| formula | space group | method | remark | bulk over shear modulus | longitudinal sound speed [km/s] | transverse sound speed [km/s] | mean sound speed [km/s] | Debye temperature [K] | minimum lattice thermal conductivity [W/(m K)] |
|---|---|---|---|---|---|---|---|---|---|
| Ta2Pd3 | I4/mmm | r2SCAN meta-GGA | metallic, and in good metals electrons carry most of the heat | 2.83 | 4.61 | 2.26 | 2.54 | 301 | 0.80 |
| Pt2 Si2 Y1 | #129 | r2SCAN meta-GGA | metallic, and in good metals electrons carry most of the heat | 4.17 | 4.61 | 1.97 | 2.22 | 257 | 0.71 |
| F4 In1 Mn1 | #2 | r²SCAN+U | - | 3.58 | 4.90 | 2.21 | 2.49 | 318 | 0.95 |
| Mg1 Ni4 Sc3 | #166 | r2SCAN meta-GGA | metallic, and in good metals electrons carry most of the heat | 2.36 | 5.67 | 2.95 | 3.30 | 397 | 1.1 |